Calculated properties

Compound  Space group  Case  Method  Remark  Ionization energy [eV]
rhombohedral HfTeH2  No. 160  (11-20) slab, 7.1 Å thick  r²SCAN  -  5.11
Cs2MnBr6  -  slab cut parallel to the (111) plane, approximately 12 Å thick, indexed in the ordered unit cell, with Rb on the outermost Cs sites  r²SCAN  -  6.39
LaNb2O6  C2/m  (110) surface, 14.7 Å film  GGA-PBEsol  -  3.67
Sb2STe2  -  neutral S vacancy (6-fold site) in a sheet, periodic cell with 40 atoms  LDA  doubtful: the cells may differ in a second way, such as a distortion that only some of them made, so their differences needn't come from the stated change  5.44
tetragonal SnGe2  No. 141  (001) slab, 9.0 Å layer with hydrogen surface passivation  HSE  -  4.91
tetragonal RbMgBi  No. 129  (100) slab, 4.9 Å thick  r²SCAN  -  2.87
monoclinic RbAuSeS2  No. 15  (110) slab, 10.9 Å thick  LDA  -  5.33
tetragonal CsClF  No. 139  (110) slab, 6.0 Å thick  r²SCAN  -  6.24
baddeleyite-type hafnia  -  (110) slab, 7.2 Å thick  r²SCAN+D3(BJ)  -  6.25
Fr2MgF4  I4/mmm  (100) surface, 6.3 Å film  GGA-PBEsol  -  5.57
Sr2CaP4  Fdd2  (010) surface, 8.6 Å film  HSE  -  3.51
trigonal TlCdCrCl6  No. 149  (11-20) slab, 13.0 Å thick  r²SCAN+rVV10  -  7.16
trigonal KCdBiCl6  No. 149  (11-20) slab, 3.5 Å thick  HSE  -  7.77
InGa3Se4  -  neutral Se vacancy (site 2 of 4) in a sheet, periodic cell with 32 atoms  r²SCAN+rVV10  doubtful  5.77
orthorhombic Hg2ZnS3  No. 36  (010) slab, 10.5 Å thick  WC  -  5.67
tetragonal K2MgH4  No. 139  (001) slab, 13.4 Å thick  PBEsol+D3(BJ)  -  3.59